Computed values

Calculations on CrVO$_{3}$ (Ibca) with r2SCAN+U yield a ΔH$_{f}$ of -2.42 eV/atom.
With r2SCAN meta-GGA, we obtain for TaNb$_{3}$Co$_{2}$Si$_{4}$ (Pmm2) an average energy of a set of vacancies of 2.30 eV.
With r2SCAN meta-GGA, we obtain for NaCuZnIn$_{2}$Te$_{5}$ (P2$_{1}$2$_{1}$2$_{1}$) a net magnetic moment μ of 0.00 μ_B/atom.
Calculations on Mg5Al2Te8 (I-4m2) with HSE06 hybrid DFT yield a calculated bandgap of 2.27 eV.
Calculations on Li2TaNbO6 (R3) with r2SCAN meta-GGA yield a V/N of 10.5 Å^3/atom.
With r2SCAN+U, we obtain for BaCu2O4 (Imma) a bulk elastic modulus of 63 GPa.
With r2SCAN+rVV10, we obtain for CuHgSI (Pna2$_{1}$) a theoretical density of 6.81 g cm⁻³ and a cohesive energy per atom of 2.62 eV/atom. Experimentally, CuHgSI (orthorhombic, low-temperature) has a density of 6.71 g/cm³.
Calculations on Ta$_{8}$Nb$_{8}$InSe$_{6}$S (P4mm) with optB88-vdW yield a V/N of 18.9 Å^3/atom.